{"formula": "Ga0.733Ru0.267P", "sg": "#216", "case": "randomly mixed alloy", "xc": "r²SCAN", "E_form [eV per atom]": -0.36}
{"formula": "Na2S3Sn2", "sg": "#8", "xc": "r²SCAN+rVV10", "E_form [eV per atom]": -0.89}
{"formula": "Sc6SiTe5", "sg": "C2/m", "xc": "r²SCAN", "E_form [eV per atom]": -1.28}
{"formula": "Ge2Te2TiZr", "sg": "#99", "xc": "r²SCAN+rVV10", "E_form [eV per atom]": -0.77}
{"formula": "Nb0.25W0.75S2", "sg": "#160", "case": "randomly mixed alloy", "xc": "r²SCAN+rVV10", "E_form [eV per atom]": -0.99}
{"formula": "monoclinic Ni3Ta", "xc": "r²SCAN", "E_form [eV per atom]": -0.34}
{"formula": "W0.641Sn0.359S2", "sg": "#160", "case": "randomly mixed alloy", "xc": "r²SCAN+rVV10", "remark": "The semilocal gap was 0.05 eV narrower at other k-points than at the end members' valleys, so the gap is too wide by about that", "E_form [eV per atom]": -0.49}
{"formula": "TaHS2", "sg": "R3m", "xc": "r²SCAN+rVV10", "E_form [eV per atom]": -1.01}
{"formula": "B2MgO6Sn", "sg": "#148", "xc": "r²SCAN", "E_form [eV per atom]": -2.52}
{"formula": "C2LaNi", "sg": "#38", "xc": "r²SCAN", "E_form [eV per atom]": -0.34}
{"formula": "MgTi1.5Cr0.5O4", "sg": "#1", "case": "randomly mixed alloy", "xc": "r²SCAN+U", "E_form [eV per atom]": -3.00}
{"formula": "MnAl0.75Ga0.25", "sg": "#123", "case": "randomly mixed alloy", "xc": "r²SCAN", "E_form [eV per atom]": -0.30}